Crystal	Symmetry	Case	Functional	Result
Nb<sub>8</sub>Ni<sub>3</sub>Pd	#12	-	PBEsol	K<sub>0</sub> 199 GPa
BaMn<sub>2</sub>Ge<sub>2</sub>	#139	-	PBEsol	mean atomic volume 20.2 Å^3/atom
Ti3Al4	I4/mmm	-	PBEsol+SOC	average DOS within approximately ±0.2 eV of the Fermi level 0.793 states/eV per atom
RbNdS<sub>2</sub>	#166	[0001]–[11-20] shear strain: +1.5%	CHGNet 0.3.0 (machine-learned potential)	strain-induced change in total energy 0.248 meV atom⁻¹; shear stress 0.178 GPa